First-principles data

An atomically thin sheet of B2 O6 U1 (space group C2/c) (2L) was studied in r2SCAN+D4 (remark: doubtful), where its average electron effective mass equals 7.61 m_e. Within DFT-PBEsol, the neutral Ta self-interstitial (Ta_i) in Al2 C4 Ta5 W1 (space group P-3m1) (48-atom supercell, referenced to the pure elements) (remark: doubtful: the cells may differ in a second way, such as a distortion that only some of them made, so their differences needn't come from the stated change) is found to have an energy of formation of 2.8 eV. A neutral Ti-on-V antisite (site 4 of 4) in Ti2V8GeSi5 (space group P1) (32-atom cell, from the pure elements) was studied in hybrid DFT (HSE06) (remark: doubtful: it includes the strain energy of another functional's geometry), where its energy of formation equals -0.3 eV. The (001) surface plane of Pb2 S3 Sn1 (space group Immm) (18.6 Å thick) was studied in TASK, where its ionization potential equals 3.5 eV. Within DFT (r2SCAN), Cr1 Mo4 V8 (space group C2/m) is found to have an atomic volume of 14 Å³/atom. Within hybrid DFT (HSE06), the (100) surface plane of Ni6 Rh1 W1 (space group I4/mmm) (7.3 Å thick) (remark: doubtful) is found to have a work function φ of 4.6 eV. Within N12, Zr3Ta2WC6 (space group P1) is found to have a DOS within ~0.4 eV of EF of 0.310 states/eV per atom. Within DFT (r2SCAN), Bi1 Li3 O4 (space group Fmmm) is found to have a median energy of optical excitations of 6.122 eV.